an estimate of Ce³⁺'s light (r2SCAN+U ΔSCF and a learned potential's force constants) run on SrAl2S4 (No. 66) finished: estimated Stokes shift of Ce³⁺ = 0.07 eV, estimated width of each of Ce³⁺'s two emission bands at 300 K = 101 meV
r2SCAN+D4 run on Er2SbI2 (P-3m1) finished: shear modulus = 14 GPa, Young's modulus = 35 GPa
r2SCAN meta-GGA run on YRhSn2 (No. 63) finished: shear modulus = 38 GPa, Young's modulus = 102 GPa
r2SCAN+rVV10 run on SrZrGe2O7 (C2) finished: shear modulus = 53 GPa, Young's modulus = 137 GPa
optB86b-vdW run on W3Te2 (I4/mmm) finished: density = 13.17 g/cm³, energy above competing phases = 350 meV/atom, states at Fermi level = 0.66 per eV per atom
r2SCAN meta-GGA run on AgSe2 (No. 205) finished: volume = 23.1 Å³ per atom
r2SCAN+rVV10 run on Ag2CdSiTe2Se2 (No. 1) finished: net magnetic moment = 0.00 μB per atom
HSE06 hybrid DFT run on Cs4InI5 (No. 79) finished: calculated band gap = 3.67 eV
r2SCAN+rVV10 run on CaBe2Ge2-type SrPd2Sb2, (112) slab finished: work function = 4.06 eV
a hydrogen-like model (on r2SCAN's band mass) run on ordered BeSnAs0.5P1.5 (No. 5), gallium incorporated on the beryllium sublattice (remark: a hydrogen-like estimate) finished: defect's donor level by HSE06, below the conduction-band bottom = 0.03 eV, defect's deepest level by HSE06, from the nearer band edge = 0.03 eV
r2SCAN meta-GGA run on Nb7Ni6 (R-3m), (0001) surface (remark: on the Nb side of (0001), next to Nb) finished: barrier to splitting adsorbed H2O in r2SCAN = 0.38 eV, energy of H2O's fragments side by side in r2SCAN = -2.69 eV, transition-state energy for splitting H2O in r2SCAN = -0.556 eV
r2SCAN+U run on Li4Fe3Cr3Nb2O16 (No. 8) finished: calculated least direct gap = 1.94 eV, calculated band gap with spin-orbit coupling = 1.56 eV